Simulation summary

GFN1-xTB (tight binding) predicts that 3R-MoSSe (biaxial ε<sub>∥</sub> = -1%, (0001) plane) (remark: doubtful: it relaxed to a cell whose proportions differ from the given one's by over 8%) has a frequency of the lowest Γ-point optical mode (negative values denote imaginary frequencies) of 170.8 cm⁻¹.

PBEsol predicts that cubic perovskite strontium titanate (+1.5% strain along the [111] axis, no transverse cell relaxation) (remark: doubtful) has a frequency of the lowest Γ-point optical mode (negative values denote imaginary frequencies) of -126.2 cm⁻¹.

PBEsol predicts that ordered In<sub>0.5</sub>Ga<sub>0.25</sub>Al<sub>0.25</sub>P (space group No. 160) (at 2 GPa) has a frequency of the lowest Γ-point optical mode (negative values denote imaginary frequencies) of 43.65 cm⁻¹.

EAM (force field) gives TiAgAl (space group No. 156) a frequency of the lowest Γ-point optical mode (negative values denote imaginary frequencies) of 67.63 cm⁻¹.

Stillinger-Weber (force field) predicts that Cd<sub>2</sub>HgS<sub>3</sub> (space group No. 156) (biaxial ε<sub>∥</sub> = +2%, (0001) plane) has a frequency of the lowest Γ-point optical mode (negative values denote imaginary frequencies) of 60.07 cm⁻¹.

SevenNet-l3i5 (machine-learned potential) predicts that ordered Al<sub>0.25</sub>In<sub>0.5</sub>Ga<sub>0.25</sub>As (space group No. 111) (+1.6% strain along the [001] axis, no transverse cell relaxation) has a frequency of the lowest Γ-point optical mode (negative values denote imaginary frequencies) of 55.23 cm⁻¹.

SevenNet-0 (machine-learned potential) gives Fe<sub>3</sub>NiB<sub>4</sub> (space group No. 6) a frequency of the lowest Γ-point optical mode (negative values denote imaginary frequencies) of 136.2 cm⁻¹.

r2SCAN predicts that BaSrPCl (space group P4/mmm) has a frequency of the lowest Γ-point optical mode (negative values denote imaginary frequencies) of 43.51 cm⁻¹.

rSCAN gives 2H-SiC (space group P63mc) (-0.75% biaxial strain in the (0001) plane) a frequency of the lowest Γ-point optical mode (negative values denote imaginary frequencies) of 271.6 cm⁻¹.

PET-OMat-S (machine-learned potential) gives Ca<sub>3</sub>Mg<sub>3</sub>Gd<sub>2</sub> (space group No. 166) a frequency of the lowest Γ-point optical mode (negative values denote imaginary frequencies) of 36.63 cm⁻¹.

LDA gives ordered Cd<sub>0.25</sub>Zn<sub>0.75</sub>S (space group No. 156) a frequency of the lowest Γ-point optical mode (negative values denote imaginary frequencies) of 38.85 cm⁻¹.

Tersoff (force field) gives Ge3Si (space group P-6m2) (-2% uniaxial strain along [0001]) a frequency of the lowest Γ-point optical mode (negative values denote imaginary frequencies) of 74.32 cm⁻¹.

rigid-ion Morse (force field) predicts that Mg2Zn3O5 (space group R3m) has a frequency of the lowest Γ-point optical mode (negative values denote imaginary frequencies) of 54.03 cm⁻¹.

MACE-MPA-0 (machine-learned potential) gives KScZr<sub>2</sub>O<sub>6</sub> (space group No. 123) a frequency of the lowest Γ-point optical mode (negative values denote imaginary frequencies) of -315.3 cm⁻¹.

PBE predicts that germanium (Ge) (space group No. 194) has a frequency of the lowest Γ-point optical mode (negative values denote imaginary frequencies) of -38.32 cm⁻¹.

PET-OMat-S (machine-learned potential) gives PbHfO<sub>2</sub>S (space group No. 123) (at 12 GPa) a frequency of the lowest Γ-point optical mode (negative values denote imaginary frequencies) of -190.9 cm⁻¹.